{"compound": "transformation of HF plus GeH2(OH)(GeH3) into H2 plus GeHF(OH)(GeH3) under aqueous conditions", "system": "purely implicit solvation in pure water, undissociated molecules at 1 M", "method": "ωB97M-V/C-PCM//B3LYP-D4", "remark": "checked against only a few measurements", "ΔG at 25 °C [kJ/mol]": -51.4}
{"compound": "transformation of CH3C(O)OOH plus Si(OH)3(SiH3) into CH3COOH plus Si(OH)3(OSiH3) under aqueous conditions", "system": "purely implicit solvation in pure water, undissociated molecules at 1 M", "method": "ωB97M-V/C-PCM//B3LYP-D4", "remark": "checked against only a few measurements", "ΔG at 25 °C [kJ/mol]": -550.5}
{"compound": "the aqueous reaction H2O2 + Ge(OH)3(SiH3) → H2O + Ge(OH)3(OSiH3)", "system": "undissociated molecules at 1 mol/L in pure water, no explicit solvent", "method": "DLPNO-CCSD(T)/CBS//B3LYP-D4 plus ωB97M-V/SMD solvation", "remark": "checked against only a few measurements", "ΔG at 25 °C [kJ/mol]": -454.4}
{"compound": "aqueous reaction HOOCCOOH + Sn(OH)3(OGa(OH)2(H2O)) → Sn(OH)3(OC(O)(C(O)(OH))) + Ga(OH)3(H2O)", "system": "purely implicit solvation in pure water, undissociated molecules at 1 M", "method": "r²SCAN-D4/SMD//B3LYP-D4", "remark": "checked against only a few measurements", "ΔG at 25 °C [kJ/mol]": -3.2}
{"compound": "aqueous-phase conversion of Si(OSiH3)3(OP(O)(OH)2) and HF into SiF(OSiH3)2(OP(O)(OH)2) and SiH3(OH)", "system": "purely implicit solvation in pure water, undissociated molecules at 1 M", "method": "ωB97M-V/C-PCM//B3LYP-D4", "remark": "checked against only a few measurements", "ΔG at 25 °C [kJ/mol]": -20.6}
{"compound": "the aqueous reaction H2O2 + GeH2(OH)(SiH3) → H2O + GeH2(OOH)(SiH3)", "system": "undissociated molecules at 1 mol/L in pure water, no explicit solvent", "method": "r²SCAN-D4/SMD//B3LYP-D4", "remark": "checked against only a few measurements", "ΔG at 25 °C [kJ/mol]": 3.2}
{"compound": "aqueous-phase conversion of Ge(OH)3(OGeF(OH)2) and H3PO4 into P(O)(OH)2(OGeF(OH)2) and Ge(OH)4", "system": "purely implicit solvation in pure water, undissociated molecules at 1 M", "method": "ωB97M-V/C-PCM//B3LYP-D4", "remark": "checked against only a few measurements", "ΔG at 25 °C [kJ/mol]": 5.7}
{"compound": "transformation of HF plus SiF2(NH2)(NHSiH3) into SiH3(NH2) plus SiF3(NH2) under aqueous conditions", "system": "purely implicit solvation in pure water, undissociated molecules at 1 M", "method": "ωB97M-V/C-PCM//B3LYP-D4", "remark": "checked against only a few measurements", "ΔG at 25 °C [kJ/mol]": -59.7}
{"compound": "reaction SiF3(Si(SiH3)3) + H2O → SiF3(OH) + SiH(SiH3)3 in aqueous solution", "system": "purely implicit solvation in pure water, undissociated molecules at 1 M", "method": "ωB97M-V/SMD//B3LYP-D4", "remark": "checked against only a few measurements", "ΔG at 25 °C [kJ/mol]": -106.1, "Eel(products) − Eel(reactants) [kJ/mol]": -83.7}
{"compound": "aqueous-phase reaction [Si(OH)(BH3)(SiH3)2]⁻ + CH3C(O)OOH → [Si(OH)(BH3)(SiH3)(OSiH3)]⁻ + CH3COOH", "system": "purely implicit solvation in pure water, undissociated molecules at 1 M", "method": "r²SCAN-D4/SMD//B3LYP-D4", "remark": "checked against only a few measurements", "ΔG at 25 °C [kJ/mol]": -502.3}
{"compound": "aqueous reaction HOOCCOOH + Ti(OH)3(NHTi(OH)3) → Ti(OH)3(OC(O)(C(O)(OH))) + Ti(OH)3(NH2)", "system": "purely implicit solvation in pure water, undissociated molecules at 1 M", "method": "PBE0-D3(BJ)/SMD//B3LYP-D4", "remark": "checked against only a few measurements", "ΔG at 25 °C [kJ/mol]": -76.2}
{"compound": "formation of P(O)(OH)2(OGa(OH)2(H2O)) and SbH3 from H3PO4 and Ga(OH)2(SbH2)(H2O) in water", "system": "purely implicit solvation in pure water, undissociated molecules at 1 M", "method": "DLPNO-CCSD(T)/CBS//B3LYP-D4 plus ωB97M-V/SMD solvation", "remark": "checked against only a few measurements", "ΔG at 25 °C [kJ/mol]": -32.3}
{"compound": "process HF + SiF3(OGe(OH)3) → SiF4 + Ge(OH)4 in the aqueous phase", "system": "purely implicit solvation in pure water, undissociated molecules at 1 M", "method": "DLPNO-CCSD(T)/CBS//B3LYP-D4 plus ωB97M-V/SMD solvation", "remark": "checked against only a few measurements; the continuum hydrates HF too weakly", "ΔG at 25 °C [kJ/mol]": -18.0}
{"compound": "transformation of H2O plus SiH(SiH3)3 into Si(OH)(SiH3)3 plus H2 under aqueous conditions", "system": "purely implicit solvation in pure water, undissociated molecules at 1 M", "method": "ωB97M-V/C-PCM//B3LYP-D4", "remark": "checked against only a few measurements", "ΔG at 25 °C [kJ/mol]": -41.6}
{"compound": "the aqueous reaction H2O + SiBr(SiH3)3 → HBr + Si(OH)(SiH3)3", "system": "undissociated molecules at 1 mol/L in pure water, no explicit solvent", "method": "r²SCAN-D4/SMD//B3LYP-D4", "remark": "checked against only a few measurements", "ΔG at 25 °C [kJ/mol]": 24.9}
{"compound": "transformation of HF plus GeH2(OH)(SnH3) into GeH2F(OH) plus SnH4 under aqueous conditions", "system": "purely implicit solvation in pure water, undissociated molecules at 1 M", "method": "ωB97M-V/C-PCM//B3LYP-D4", "remark": "checked against only a few measurements", "ΔG at 25 °C [kJ/mol]": -38.1}
{"compound": "aqueous process that converts H2O2 + Zn(OH)(OGa(OH)2(H2O))(H2O)2 to Ga(OH)2(OOH)(H2O) + Zn(OH)2(H2O)2", "system": "purely implicit solvation in pure water, undissociated molecules at 1 M", "method": "LC-ωPBE-D3(BJ)/SMD//B3LYP-D4", "remark": "checked against only a few measurements", "ΔG at 25 °C [kJ/mol]": 79.7}
{"compound": "transformation of HF plus GeH(GeH3)2(SiH3) into GeHF(GeH3)(SiH3) plus GeH4 under aqueous conditions", "system": "purely implicit solvation in pure water, undissociated molecules at 1 M", "method": "ωB97M-V/SMD//B3LYP-D4", "remark": "checked against only a few measurements; the continuum hydrates HF too weakly", "ΔG at 25 °C [kJ/mol]": -14.7, "Eel(products) − Eel(reactants) [kJ/mol]": -3.1}
{"compound": "the aqueous reaction NH2OH + Si(OH)3(OSiF(OH)2) → SiF(OH)2(ONH2) + Si(OH)4", "system": "undissociated molecules at 1 mol/L in pure water, no explicit solvent", "method": "PBE0-D3(BJ)/SMD//B3LYP-D4", "remark": "checked against only a few measurements", "ΔG at 25 °C [kJ/mol]": 19.2}
{"compound": "transformation of HF plus SiH(GeH3)3 into SiF(GeH3)3 plus H2 under aqueous conditions", "system": "purely implicit solvation in pure water, undissociated molecules at 1 M", "method": "LC-ωPBE-D3(BJ)/SMD//B3LYP-D4", "remark": "checked against only a few measurements; the continuum hydrates HF too weakly", "ΔG at 25 °C [kJ/mol]": -65.2}
{"compound": "transformation of S(O)2(OH)(OOH) plus SiH2(SiH3)2 into H2SO4 plus SiH2(SiH3)(OSiH3) under aqueous conditions", "system": "purely implicit solvation in pure water, undissociated molecules at 1 M", "method": "ωB97M-V/C-PCM//B3LYP-D4", "remark": "checked against only a few measurements", "ΔG at 25 °C [kJ/mol]": -513.3}
{"compound": "aqueous-phase reaction [Si(OH)3(BH3)]⁻ + H2O → [BH4]⁻ + Si(OH)4", "system": "purely implicit solvation in pure water, undissociated molecules at 1 M", "method": "PBE0-D3(BJ)/SMD//B3LYP-D4", "remark": "checked against only a few measurements", "ΔG at 25 °C [kJ/mol]": -98.5}
{"compound": "aqueous reaction CH3C(O)OOH + H8OSi4 (SMILES O[SiH]1[SiH2][SiH2][SiH2]1) → CH3COOH + H8O2Si4 (SMILES O[SiH]1O[SiH2][SiH2][SiH2]1)", "system": "purely implicit solvation in pure water, undissociated molecules at 1 M", "method": "PBE0-D3(BJ)/SMD//B3LYP-D4", "remark": "checked against only a few measurements", "ΔG at 25 °C [kJ/mol]": -524.1}
{"compound": "process H2O + Si(OH)3(CH(SiH3)2) → Si(OH)4 + SiH3(CH2SiH3) in the aqueous phase", "system": "purely implicit solvation in pure water, undissociated molecules at 1 M", "method": "r²SCAN-D4/SMD//B3LYP-D4", "remark": "checked against only a few measurements", "ΔG at 25 °C [kJ/mol]": -96.9}
{"compound": "the aqueous reaction H2O2 + Ta(O)(OH)2(OTa(O)(OH)2) → Ta(O)(OH)3 + Ta(O)(OH)2(OOH)", "system": "undissociated molecules at 1 mol/L in pure water, no explicit solvent", "method": "PBE0-D3(BJ)/SMD//B3LYP-D4", "remark": "checked against only a few measurements", "ΔG at 25 °C [kJ/mol]": 24.2}
{"compound": "aqueous reaction H9FN6Si4 (SMILES F[Si]12N[SiH]3N[SiH](N[SiH](N3)N1)N2) + H3PO4 → H12FN6O4PSi4 (SMILES N[SiH]1N[SiH]2N[SiH](N1)N[Si](F)(OP(=O)(O)O)N2)", "system": "purely implicit solvation in pure water, undissociated molecules at 1 M", "method": "DLPNO-CCSD(T)/CBS//B3LYP-D4 plus ωB97M-V/SMD solvation", "remark": "checked against only a few measurements", "ΔG at 25 °C [kJ/mol]": -136.6}
{"compound": "transformation of H2O2 plus SiF(OH)2(SiH3) into H2O plus SiF(OH)2(OSiH3) under aqueous conditions", "system": "purely implicit solvation in pure water, undissociated molecules at 1 M", "method": "ωB97M-V/SMD//B3LYP-D4", "remark": "checked against only a few measurements", "ΔG at 25 °C [kJ/mol]": -544.1, "Eel(products) − Eel(reactants) [kJ/mol]": -560.6}
{"compound": "aqueous reaction H3PO4 + Nb(O)(OH)2(NHNb(O)(OH)2) → P(O)(OH)2(ONb(O)(OH)2) + Nb(O)(OH)2(NH2)", "system": "purely implicit solvation in pure water, undissociated molecules at 1 M", "method": "ωB97M-V/C-PCM//B3LYP-D4", "remark": "checked against only a few measurements", "ΔG at 25 °C [kJ/mol]": -50.2}
{"compound": "the aqueous reaction H2O + SiH(OH)2(GeH3) → SiH(OH)3 + GeH4", "system": "undissociated molecules at 1 mol/L in pure water, no explicit solvent", "method": "PBE0-D3(BJ)/SMD//B3LYP-D4", "remark": "checked against only a few measurements", "ΔG at 25 °C [kJ/mol]": -97.4}
{"compound": "the aqueous reaction H2O + GeF(OH)2(OSiH3) → SiH3(OH) + GeF(OH)3", "system": "undissociated molecules at 1 mol/L in pure water, no explicit solvent", "method": "PBE0-D3(BJ)/SMD//B3LYP-D4", "remark": "checked against only a few measurements", "ΔG at 25 °C [kJ/mol]": -3.7}
{"compound": "transformation of HF plus SiH3(GeH3) into SiH3F plus GeH4 under aqueous conditions", "system": "purely implicit solvation in pure water, undissociated molecules at 1 M", "method": "ωB97M-V/C-PCM//B3LYP-D4", "remark": "checked against only a few measurements", "ΔG at 25 °C [kJ/mol]": -101.6}
{"compound": "aqueous reaction CH3C(O)OOH + H16Si10 (SMILES [SiH2]1[SiH]2[SiH2][SiH]3[SiH2][SiH]1[SiH2][SiH]([SiH2]2)[SiH2]3) → CH3COOH + H16OSi10 (SMILES O[SiH]1[SiH]2[SiH2][SiH]3[SiH2][SiH]([SiH2]2)[SiH2][SiH]1[SiH2]3)", "system": "purely implicit solvation in pure water, undissociated molecules at 1 M", "method": "r²SCAN-D4/SMD//B3LYP-D4", "remark": "checked against only a few measurements", "ΔG at 25 °C [kJ/mol]": -391.3}